DFT results

Within GGA-PBEsol, InZn in C2/m is found to have a mean distance from the Zn site to its 12 nearest neighbours of 3.085 Å.